Simulation summary

CdZn5Te6 (space group P-4m2) by r2SCAN → calculated widest gap near the Fermi level 1.606 eV, calculated gap between filled and empty levels 1.606 eV
GaGeO3 (space group P-31m), Si(Ga), 1/6 substitution by HSE06 → calculated widest gap near the Fermi level 3.373 eV, calculated gap between filled and empty levels 0.000 eV
ordered Mg0.25Cd0.75Se (space group P-43m), As(Se), 1/16 substitution by vdW-DF-cx → calculated widest gap near the Fermi level 0.917 eV, calculated gap between filled and empty levels 0.000 eV
ordered In0.125Ga0.875N (space group Pm) by r2SCAN → calculated widest gap near the Fermi level 1.706 eV, calculated gap between filled and empty levels 1.706 eV
CdC4N2H4Cl2 (space group C2/m), Te(Cl), 1/4 substitution by PBEsol+D3 → calculated widest gap near the Fermi level 1.030 eV, calculated gap between filled and empty levels 0.080 eV
K3BiAs6Se12 (space group P-3) by HSE06 → calculated widest gap near the Fermi level 2.152 eV, calculated gap between filled and empty levels 2.152 eV
BeInAlSe4 (space group I-4) by PBEsol → calculated widest gap near the Fermi level 1.533 eV, calculated gap between filled and empty levels 1.533 eV
Ga6N5P (space group R3) by vdW-DF2 → calculated widest gap near the Fermi level 1.167 eV, calculated gap between filled and empty levels 1.167 eV